a hexagonal CdTe(21-30) slab (P63mc, #186) was studied in r2SCAN, where its E_surf equals 0.24 J m-2. Within r2SCAN+rVV10, the (110) surface of Cr4Pd (I4/m) is found to have an E_surf of 2.32 J m-2. a trigonal MnFeCo(01-11) slab (P-3m1, #164) was studied in r2SCAN, where its E_surf equals 2.23 J m-2. an orthorhombic Nb5MoBiSb(201) slab (Pmm2, #25) was studied in r2SCAN, where its E_surf equals 2.05 J m-2. a cubic TiRe(211) slab (Pm-3m, #221) was studied in r2SCAN, where its E_surf equals 3.10 J m-2. a rhombohedral TiCo2Be(0001) slab (R-3m, #166) was studied in r2SCAN, where its E_surf equals 2.31 J m-2. Within r2SCAN, an orthorhombic PdF4(010) slab (Fdd2, #43) is found to have an E_surf of 0.38 J m-2. an orthorhombic Zr3Co(021) slab (Cmcm, #63) was studied in r2SCAN, where its E_surf equals 1.85 J m-2. The (010) surface of K3NaAg4(NO3)4F4 (Pm) was studied in r2SCAN, where its E_surf equals 0.17 J m-2. Within r2SCAN, a cubic HgGa6GeAs8(311) slab (F-43m, #216) is found to have an E_surf of 0.72 J m-2. The (110) surface of NaBaTaReO6 (F-43m) was studied in r2SCAN, where its E_surf equals 1.51 J m-2. The (02-1) surface of Co3NiAlSi3 (P1) (no spin) was studied in r2SCAN, where its E_surf equals 2.27 J m-2.